{"compound": "Sc5Mg2Ni2Au", "space_group": "P4/mbm, #127", "method": "r²SCAN", "enthalpy of formation [eV per atom]": -0.4}
{"compound": "Cs2AgCrBr6", "space_group": "Fm-3m", "method": "HSE06", "computed smallest direct gap [eV]": 2.30}
{"compound": "Sr2Pb3", "space_group": "P4/mbm, #127", "method": "r²SCAN", "ρλ figure of merit along the worst transport axis [×10⁻¹⁶ Ω m²]": 23.1}
{"compound": "Ta3VW2", "space_group": "P4/mmm, #123", "method": "r²SCAN", "log-log slope of magnetic moment versus volume": 5.57, "K [GPa]": 197}
{"compound": "Cs3Pb2MgF9", "space_group": "P-3m1", "method": "r²SCAN", "enthalpy of formation [eV per atom]": -3.0}
{"compound": "tin(II) tetrachloroaluminate (Al2SnCl8)", "space_group": "C2/c, #15", "method": "r2SCAN+rVV10", "hole mass 7° off the c-axis [mₑ]": 2.4, "mh at 7° to the (100) plane normal [mₑ]": 5.9, "hole effective mass along the b axis [mₑ]": 14}
{"compound": "K3Hg2CdF9", "space_group": "P-3m1, #164", "method": "r²SCAN", "basal-plane hole effective mass [mₑ]": 0.99, "effective mass of holes in the c direction [mₑ]": 1.1}
{"compound": "SrLaNi8B2", "space_group": "P6/mmm, #191", "method": "r²SCAN", "ρλ figure of merit along the worst transport axis [×10⁻¹⁶ Ω m²]": 42.8}